Simulation summary

formula  space group  system  method  remark  result
zincblende SiGe  -  Mn atom occupying a Si lattice site, an ordered alloy, charge +1, spin 1, about Td symmetry, nucleus: Si with 4 Ge at 2.40 Å, 6.79 Å from the atom with the most spin, mean of 12 alike  DD-PBE0 on HSE06 geometries  may be spin-contaminated; the isotropic part lacks core polarization  isotropic ²⁹Si hyperfine coupling a -0.28 MHz; axial ²⁹Si hyperfine coupling b (A∥ = a + 2b) 0.21 MHz
reaction Al(acac)I* → AlI* + acac* on Al/Cu-terminated θ-CuAl2(101)  -  acac: acetylacetonate  harmonic transition-state theory on optB88-vdW//rev-vdW-DF2  the same calculation in rev-vdW-DF2 missed its lab check on barriers  log10 of the forward rate constant in s⁻¹ (200 °C) 1.2; log10 of the forward rate constant in s⁻¹ (300 °C) 3.6; log10 of the forward rate constant in s⁻¹ (400 °C) 5.3; log10 of the backward rate constant in s⁻¹ (300 °C, per site at unit coverages) 8.6
ferroelectric LiTaO$_{3}$  -  Pt interstitial  G₀W₀@r2SCAN + r2SCAN relaxation energies  a lower state may be missing; spin-orbit coupling matters here, and is left out; less sure for a partly filled d or f shell; an unsure finite-size correction; the carriers may be the host's own; a charge may not be stable; the host's gap is unsure; the guest may have taken a host atom's site; not converged with the cell's size; not checked against measurements  transition level above valence band (+5/+4) 0.48 eV
SiH$_{2}$Cl$_{2}$* on CoSi$_{2}$(111) (Si-terminated) with 5.4 Co per nm² pre-adsorbed  -  simulation cell of 1.12 nm² in the surface plane  rev-vdW-DF2  this method missed its lab check on clean surfaces; an adsorbed state may be short-lived; it may split as it lands  adsorption energy (negative if bound) -2.40 eV
m-ZrO$_{2}$  -  As atom occupying an O lattice site, 3-fold Zr-coordinated O site, mean distance 2.09 Å, total magnetic moment 1 μB for q = +2 and 0 μB for q = +1  DD-r2SCAN  it has rearranged away from the named sites; one charge is never the lowest (negative U); such barriers missed their lab check, and real ones can be far lower  classical capture barrier from the configuration-coordinate curves (electron capture at charge +2) 2.36 eV; Marcus capture barrier (electron capture at charge +2) 0.87 eV
hexagonal Re  P6$_{3}$/mmc  isolated 2.23 nm thick (0001) slab, 10-atomic-layer-thick film  r²SCAN  -  relaxed interlayer spacing (layers 1 and 2 from the top) 2.083 Å; relaxed interlayer spacing (layers 2 and 3 from the top) 2.324 Å; relaxed interlayer spacing (layers 3 and 4 from the top) 2.156 Å
NH$_{3}$-promoted hydrolytic Ge-H bond rupture in the GeH$_{2}$(SiH$_{3}$)-H cluster of SiGe in water  -  adduct-free direct pathway, 1 M etchant, 3 added explicit waters  PBE0-D3(BJ)/SMD//B3LYP-D4  this method missed its lab check  Gibbs energy of the reactant complex relative to the separated reactants (25 °C) 28.4 kJ/mol; Gibbs energy of the transition state relative to the separated reactants (Ge-O forms, Ge-H breaks and 2 H transfers, 25 °C) 136.2 kJ/mol; Gibbs energy of the product complex relative to the separated reactants (25 °C) 32.0 kJ/mol
fluorinated monoclinic HfO2(-111), with 18.3 F per nm²  -  etch step HBr(g) → Br (on 1 Hf) + H (on 1 O), with the surface's Hf-F and Hf-F formed, and O-Hf and Hf-F parted (HBr splitting its H-Br bond, starting over Hf and O), 1.31 nm² cell  r2SCAN+rVV10  not checked against measurements; a higher saddle may lie on the way; the saddle covers only a later part of the step; the saddle covers only part of the step; the surface is metastable, as it has a lower form  reverse barrier 0.05 eV
the second transition state in the aqueous cleavage of the Si-O bond of Si(OSiH3)2(OH)-OH (a cluster model of SiO2) by water  -  3 further explicit waters, in pure water, associative path; at this point: 2 H transfers  B3LYP-D4/C-PCM  -  Si-O distance (bond to the leaving group) 1.702 Å; magnitude of the imaginary frequency 645 cm-1
gaseous W(CO)5(SMe2)⁺  -  doublet, cation of: pentacarbonyl(dimethyl sulfide)tungsten  ωB97X-D3(BJ)  -  highest Hirshfeld spin population on one carbonyl ligand 0.13; Hirshfeld spin population on the dimethyl sulfide ligand 0.09
regular Si-Si bond near the SiO$_{2}$/Si$_{0.75}$Ge$_{0.25}$(001) interface with Si$_{0.75}$Ge$_{0.25}$ strained to Si  -  1.5 Å into the Si0.75Ge0.25 from interface 1, total charge 0, reaction: Si-Si + HF → Si-F + H-Si  r2SCAN+rVV10  one path at one site in one model; not checked against measurements  forward barrier 0.11 eV; reverse barrier 1.80 eV; reaction energy (final less initial state) -1.69 eV
clean InAs(110) surface  -  surface As atom (bonded to 3 In, and to Hf of the adsorbate; 0.4 Å below the adsorbate-free surface's top heavy atom) beside the adsorbed product of the step HfCl4 → HfCl3* + Cl*, surface concentration Γ = 0.64 nm⁻²  PBEsol ΔSCF on r2SCAN+rVV10 geometries  its lab check passed, but had no case like this; the product may have lower forms  core-level As 3d5/2 binding-energy shift (relative to the substrate's own line) 0.21 eV
diamond (C)  -  N substitutional adjacent to a Mg substitutional, charge 0, spin 1/2, about Cs symmetry, nucleus: C with 4 C at 1.52 to 1.55 Å, 2.3 Å from the atom with the most spin, mean of 2 alike  r2SCAN on HSE06 geometries  -  net spin on the atom (in its Voronoi cell) 0.039 electrons
rhombohedral LaAlO$_{3}$  R$\bar{3}$c  Cr atom occupying an Al lattice site, total magnetic moment 1 μB for q = +2 and 2 μB for q = +1  HSE06  such values missed their lab check  emission width at 0 K (electron capture at charge +2) 0.52 eV
amorphous In-Zn mixed oxide with a molar In-to-Zn ratio of 1:2  -  O atom (neighbours Zn at 1.96 Å (which has 4 O), Zn at 2.01 Å (4 O), Zn at 2.02 Å (4 O), In at 2.13 Å (5 O)), undefected host, quenched structure no. 6  r2SCAN ΔSCF  not checked against measurements; a learned potential made the glass  core-level O 1s binding-energy shift (relative to its element's mean in the defect-free film) 0.33 eV
gas-phase ligand-exchange reaction CoCl$_{2}$ + Zn(C$_{2}$H$_{5}$)$_{2}$ → Co(C$_{2}$H$_{5}$)Cl + Zn(C$_{2}$H$_{5}$)Cl  -  -  r2SCAN-D4//ωB97X-D3(BJ)  not checked against measurements  reaction enthalpy at 298 K 1.5 kJ/mol